{"formula": "monoclinic Ga3AlN4", "sg": "Pm", "case": "under +3% shear between [010] and [001]", "xc": "LDA", "hole mass (harmonic mean over directions) [m_e]": 0.546}
{"formula": "α-LiH2N", "sg": "I-4", "case": "(110) plane strained biaxially by -4.5%", "xc": "r2SCAN+D4", "remark": "doubtful", "hole mass (harmonic mean over directions) [m_e]": 4.318}
{"formula": "SnSiO4", "sg": "I-4", "case": "on the lattice of GeSiO4", "xc": "GGA-PBE", "remark": "doubtful", "hole mass (harmonic mean over directions) [m_e]": 3.485}
{"formula": "monoclinic ZnSnSe2", "sg": "Pm", "xc": "GGA-PBE", "remark": "doubtful", "hole mass (harmonic mean over directions) [m_e]": 0.637}